First-principles data

Calculations on the band of the antisymmetric Mo-F stretch of F bonded to Mo (mixed with the Mo-O stretch of OH bonded to Hf and Mo; one mode per cell) at the reacting site after the step O-MoF5* + H2O → O-MoF4(OH)* + HF (earlier: MoF6 binds at O-H and loses F as HF) on hydroxylated (-111)-oriented monoclinic HfO2 surface with 2.3 × 10¹⁴ terminal and 2.3 × 10¹⁴ bridging OH per cm² (simulation cell of 1.3 nm²) with DFT-PBEsol (remark: not checked against measurements; other bonds also changed, which the equation doesn't show; the product may have lower forms; rough, from few k-points) yield an infrared intensity per cell, sum of the two in-plane polarizations of 260 km/mol.
With rev-vdW-DF2, we obtain for the band of the bend of CH bonded to two C and two Ta (the 2nd highest in wavenumber of 9 such; 2 modes per cell) at the reacting site after the step RuCp2 → Ru(C5H5)* + C5H5* on pristine Ta(110) (simulation cell of 1.2 nm²) (remark: such values missed their lab check in r2SCAN+rVV10; the product may have lower forms) an intensity-weighted ⟨ν̃_harm⟩ of 1206 cm-1.
Calculations on an N atom (in C6H18N3Sn; bonded to 2 C and Sn, and to Ge of the surface; one of 2 alike) of the adsorbed product of the step Sn(NMe2)4 → Sn(NMe2)3* + NMe2* on bare Ge(100) in the p(2×2) buckled-dimer reconstruction (adsorption density 0.78 nm⁻²) with r2SCAN on r2SCAN+rVV10 geometries (remark: the product may have lower forms) yield a ground-state q_Bader(N) of -1.25 e, an atoms-in-molecules (AIM) charge on N with the core vacancy present and its charge counted of -1.21 e, a screening electrons gained by the adsorbate with the core hole (Bader count, which overstates charge transfer) of 0.38 and a peak-to-peak variation of the initial-state nitrogen 1s shift among like atoms of 0.05 eV.
With RPBE ΔSCF on r2SCAN+rVV10 geometries, we obtain for a C atom (bonded to N and 3 C; C-N 1.47 Å, C-C 1.53 Å) of intact adsorbed Mo(NtBu)2(NMe2)2 on bare Ru(0001) surface (adsorption density 0.63 nm⁻²) (remark: not checked against measurements; partly dissociated, with a bond stretched by over 18%) a core-level C 1s binding-energy shift (relative to C bonded to N and 3 C in gaseous Mo(NtBu)2(NMe2)2, after adding the adsorbate-free surface's work function) of -0.06 eV.
Calculations on a pair made of Ge at the Al position and Ge at the Al position in wurtzite AlN (#186) (charge +1, spin 1/2, about Cs symmetry, nucleus: Al with 4 N at 1.87 to 1.89 Å, 3.17 Å from the atom with the most spin, mean of 2 alike) with DD-PBE0 on HSE06 geometries (remark: this charge is never the stable one) yield a ²⁷Al nuclear quadrupole coupling constant (NQCC) of -2.54 MHz and a spin-up minus spin-down electron count in the atom's Voronoi cell of 0.004 electrons.
With optB88-vdW//rev-vdW-DF2, we obtain for the conversion of adsorbed Ta(N(CH3)2)4(NH3) into adsorbed Ta(N(CH3)2)4(NH2) plus adsorbed H on the N-terminated (10-11) surface of ε-TaN (remark: the same calculation in rev-vdW-DF2 missed its lab check) a barrier height from the adsorbed reactant to the transition state of 0.50 eV.
With DFT-HSE06, we obtain for a pair made of Si at the Al position and Zr at the Al position in alpha-Al2O3 (charge +1, spin 1/2, about C1 symmetry, nucleus: Al with 6 O at 1.84 to 1.98 Å, 3.57 Å from the atom with the most spin) (remark: this charge is never the stable one; the isotropic part lacks core polarization) a principal ²⁷Al hyperfine coupling of smallest magnitude of 8.12 MHz, an intermediate-magnitude principal value of the ²⁷Al hyperfine tensor of 8.25 MHz and a largest-magnitude principal component of A(²⁷Al) of 10.4 MHz.
Calculations on C diffusion along the coincidence interface of W(001) with TiN(001) (matched at 8:9 surface cells, rotated by 45°, TiN strained by -0.2% and -0.2%) with RPBE (remark: the same calculation in r2SCAN missed its lab check; an idealized interface) yield an Em of interstitial C along [010] of 1.81 eV and an Em of interstitial C along [-100] of 1.81 eV.
With RPBE, we obtain for Pd diffusion along the coincidence interface of Ir(111) with Ti-terminated TiN(111) (matched at 16:13 surface cells, rotated by 13.9°, TiN strained by 0.8% and 0.8%) (remark: the same calculation in r2SCAN missed its lab check; an idealized interface; metastable, as the host can rebuild around the defect) a substitutional palladium–iridium vacancy pair energy relative to the most stable palladium state there of 1.14 eV.
With DFT-HSE06, we obtain for Cd at the Ti position in tetragonal O3SrTi (μ_tot(q = -1) = 1 μB, μ_tot(q = -2) = 0 μB) (remark: one charge is never the lowest (negative U); depends on the cell's size; the host itself traps this carrier about as well; may include a distortion of the host itself) a double acceptor level (−/2−) above Ev of 0.46 eV and a double acceptor level (−/2−) below Ec of 2.89 eV.
Calculations on vacancy-assisted Ir migration in hexagonal AlCV2 (#194) (occupying the Al lattice site, associated with a missing Al atom) with PBEsol on r2SCAN geometries (remark: not checked against measurements) yield a solute–vacancy binding energy (positive = attractive) of -0.01 eV.
Calculations on the gas-phase protolysis Ni(CH2CHCH2)2 + CH3C(O)OH → Ni(CH2CHCH2)(CH3C(O)O) + CH3CHCH2 with PBE0-D3(BJ)//ωB97X-D3(BJ) (remark: the same calculation in ωB97M-V missed its lab check on transition metals' reaction enthalpies) yield an enthalpy of reaction at 298 K of -34.0 kJ/mol.
With r2SCAN+rVV10, we obtain for wurtzite-type ZnO with sodium substituted on 8.33% and boron on 8.33% of the cation sites (fully relaxed Zn40Na4B4O48 supercell, one special quasi-random structure) a mean BEC of O perpendicular to c of -1.98 e and a mean Z*33 of O (3 ∥ c) of -2.07 e.
Calculations on an O vacancy with added NH near the interface of amorphous HfO2 on amorphous InGa3Zn2O8 (0.2 Å into the amorphous HfO2 from interface 1) with DFT-r2SCAN (remark: one site in one model; the passivant doesn't stay bonded at the defect; this method missed its lab check) yield a d(O-H), q = +5 of 0.964 angstrom, a ν̃_harm(O-H), charge state +5 of 3745 cm-1, an anharmonic ν(O-H), q = +5 of 3559 cm-1, a harmonic ν̃(O–D) for defect charge +5 of 2726 cm-1 and an anharmonic O–D stretching-mode wavenumber (q = +5) of 2627 cm-1.
Calculations on a freestanding Hf0.5Zr0.5O2 membrane with (100) faces and 6 cation layers, derived from the antipolar orthorhombic Pbca polymorph (2 HCl adsorbed on each side of the slab per 27 Å² cell, Hf and Zr on alternating planes, indexed to a 10.0 × 5.2 × 5.1 Å bulk cell) with HSE06 on r2SCAN+rVV10 geometries (remark: not checked against measurements; the bare film is only metastable; sensitive to the arrangement of H) yield an ionisation potential shift relative to the clean slab (measured from the bulk valence band maximum, averaged over the two faces) of 1.06 eV.
With transition-state theory on rev-vdW-DF2//r2SCAN+rVV10, we obtain for the etch step (*O)2SiF2 + HF(g) + H2O(g) → (*O)SiF3 + *OH + H2O(g) (HF breaking the Si-O back bond, with H2O as the proton's relay) on α-quartz SiO2(0001) with a surface F density of 9.7 nm⁻² (in-plane cell area of 1.44 nm²) (remark: r2SCAN+rVV10 missed its lab check on barriers; a barrierless path may exist; the products lie above the transition state; the saddle may be that of another motion) a log10 of the forward rate constant (s⁻¹) at 25 °C, starting from the adsorbed reactant of -2.1, a log10 of the forward rate constant (s⁻¹) at 250 °C, starting from the adsorbed reactant of 3.2 and a log10 of the forward rate constant (s⁻¹) at 600 °C, starting from the adsorbed reactant of 5.9.
With r2SCAN on HSE06 geometries, we obtain for a pair made of Fe at the Ga position and Li at the Ga position in wurtzite GaN (#186) (charge -2, spin 5/2, about Cs symmetry, nucleus: N with 1 Fe at 1.88 Å, 2 Ga at 1.88 Å and 1 Li at 2.08 Å, 1.88 Å from the atom with the most spin) (remark: in a test radical the isotropic part was over 25% off the all-electron value) an a_iso(¹⁴N) of 7.04 MHz and a ¹⁴N dipolar HFCC A_dip (A∥ = A_iso + 2A_dip) of 0.91 MHz.
Calculations on cleavage along a (111) plane doped with S at Si sites in cubic CoSi2 (#225) (fluorite (C1) structure, 2.05 S atoms/nm², i.e. 1 per 4 primitive cells of the cleavage plane, no net charge in the cell, fracture between atomic planes separated by 1.53 Å, both surfaces terminated by Si) with DFT-r2SCAN (remark: not checked against measurements) yield a change in relaxed work of separation per S atom (bulk-to-surface segregation energy, negative if embrittling) of -1.87 eV, a relative change in relaxed work of separation with respect to the pure crystal of -18.3 % and an energy per unit cross-sectional area to cleave into two relaxed surfaces of 2.74 J/m^2.
Calculations on an As dangling bond (backed by one As, one Ga and one In) with S in place of the As near the interface of Al2O3 on As-terminated In0.5Ga0.5As(001) (depth 1.3 Å in In0.5Ga0.5As from interface 2, between its lower As-terminated (001) face and Al2O3) with HISS (remark: one site in one model; a metastable level in HSE06; the same calculation in HSE06 missed its lab check) yield an E(-1/-2) − EV, with EV of In0.5Ga0.5As of 0.80 eV.
Calculations on I at an interstitial site in cubic AlRu (#221) (host Al forced off its site and replaced there by I, exposed to 1 bar HI + 1 bar H2, compound formation suppressed) with r2SCAN+rVV10 on rescaled r2SCAN geometries (remark: not checked against measurements; the lowest interstitial has a host atom off its site, which may take a high barrier to reach; the small cell strains the interstitial, raising its energy) yield a log10 of the equilibrium concentration of dissolved I in atoms per host atom at 100 °C of -116.5, a log10 of the equilibrium concentration of dissolved I in atoms per host atom at 400 °C of -66.6 and a log10 of the equilibrium concentration of dissolved I in atoms per host atom at 800 °C of -43.3.
Calculations on interstitial H near the Ge(001)/Al2O3 interface (0.5 Å into the amorphous Al2O3 from interface 2, the lower (001) face of Ge against Al2O3, bonded to 1 O at charge +1, bonded to 1 O at charge -1) with DFT-HSE06 (remark: one site in one model; one charge is only metastable; this method missed its lab check) yield an Et − Ev (+1/0), Ge of 1.86 eV, an Ec − E(+1/0), Ge of -1.19 eV, a (+1/0) charge transition level above the VBM of amorphous Al2O3 of 4.11 eV and a depth of the (+1/0) defect level below the conduction band edge of amorphous Al2O3 of 1.32 eV.
Calculations on N/H anion-site codoped P21/c monoclinic HfO2 at 3.12% and 3.12% of anion sites respectively (σ = 0, Hf32O60N2H2 supercell) with DFT-HSE06 yield a ⟨ε^S⟩, static relative permittivity of 16.8, a minimum principal value of the static relative permittivity tensor at fixed strain of 14.6, an intermediate principal low-frequency dielectric constant at constant strain, ionic plus electronic of 17.6 and a maximum principal static dielectric constant, strain-clamped of 18.3.
Calculations on polar orthorhombic (Pca21) Hf0.75Zr0.25O2 with Ge on 6.25% of the cation sites (fully relaxed, one Hf23Zr7Ge2O64 SQS, uniform shift-across (SA) switching path through Pbcm, O passing through the cation planes) with DFT (LDA) (remark: not checked against measurements) yield an energy barrier for polarization reversal of 156.5 meV per formula unit, an energy offset of the reversed-polarization state from the starting state, without dopant migration of 0.1 meV per formula unit and a spontaneous polarization Ps (half the switched charge along c) of 75.1 μC/cm².
Calculations on a pair made of substitutional Sn and N at an interstitial site in Si-I (μ_tot(q = +1) = 0 μB, μ_tot(q = 0) = 1 μB) with DFT-r2SCAN (remark: this method missed its lab check) yield a donor level (+/0) above Ev of 0.36 eV and a donor level (+/0) below Ec of 0.41 eV.